* Zn4SeS3 (P-43m), Sb on S's site, an ordered alloy: DD-RSH-CAM (remark: this charge state isn't settled) Sb–S nearest-neighbour bond length for charge +5 2.48 Å, magnitude of the Sb displacement from its lattice site for defect charge +5 1.86 Å, Sb–Se nearest-neighbour bond length for charge +2 2.71 Å, magnitude of the Sb displacement from its lattice site for defect charge +2 0.44 Å, Sb–Zn nearest-neighbour bond length for charge +1 2.68 Å, magnitude of the Sb displacement from its lattice site for defect charge +1 0.00 Å